Formula  Case  Theory  Remark  Initial-state Zn 1s binding-energy shift (relative to its element's mean in the defect-free film) [eV]  Initial-state Zn 1s binding-energy shift (relative to the same atom without the defect) [eV]
InGaZnO4 quenched into the amorphous state at 3 K ps⁻¹  Zn atom (bonded to 4 O; 3.26 Å from the defect) at interstitial H (charge -1; as a hydroxyl; nearest metals Zn at 2.5 Å, Zn at 2.6 Å, Ga at 2.7 Å, Zn at 2.8 Å and Ga at 3.2 Å)  r²SCAN  not checked against measurements; a learned potential made the glass; metals trap two of the electrons, and in HSE06 such forms are almost never as stable as charge +1; includes a lasting rearrangement of the glass; without the cell's charged background, about 0.2 eV higher per unit of positive charge; with the core hole its sign may differ  0.28  0.02